Task: estimate the vdW-DF-cx result for Sr₂RuGa [R3m].
Answer: calculated energy gap 0.00 eV

Q: What does PET-OMat-S (machine-learned potential) give for In3AlAs2Bi2 [P3m1] (remark: without LO-TO splitting)?
A: The highest Γ-point phonon frequency is 312 cm^-1.

Q: What does TM give for NaBaAgSnSe4 [I-4] (remark: doubtful: it includes the strain energy of another functional's geometry)?
A: The E_f is -0.96 eV/atom.

Task: estimate the r2SCAN+SOC result for BaAuSn₂Ge [I4mm] (remark: doubtful: it includes the strain energy of another functional's geometry).
Answer: ΔE_mix vs. I4mm BaAuSn₃ and I4mm BaAuGe₃ 7.222 meV/atom

Task: estimate the rVV10 result for ZrW2O8 [C2/m].
Answer: lattice constant b 5.986 Å, crystallographic density D_x 5.513 g/cm^3, average nearest-neighbour interatomic distance 1.816 Å and β angle of the conventional unit cell 90.07 deg
In the lab, ZrW2O8 (P213) shows a density of 5.072 g/cm³.

Task: estimate the PET-OMat-S (machine-learned potential) result for Zr₂TiCo₆Sn₃ [Immm].
Answer: lowest optical-branch frequency at the BZ center (negative for an imaginary mode) 102.9 cm^-1

Task: estimate the r2SCAN+D3(BJ)-ATM result for RbCdBiI6 [P312] (at 1.5 GPa).
Answer: ε_∞ (isotropic average) 4.498, long-wavelength refractive index n_∞ averaged over polarisation directions 2.121 and birefringence n_∥ − n_⊥ relative to the optic axis -0.177

Q: What does HSEsol give for HfNi₂P₂ [I4/mmm]?
A: The bulk modulus is 218 GPa.